According to r²SCAN, the C-site vacancy in the interface region of SiO2 on a 4H-SiC(1-100) substrate (3.8 Å past interface 2 into 4H-SiC, position bonded to 4 silicon atoms) (remark: one site in one model; shallow levels aren't counted) has a stable charge with the Fermi level at the VBM of 4H-SiC of 2 e and a stable charge with the Fermi level at the CBM of 4H-SiC of -2 e.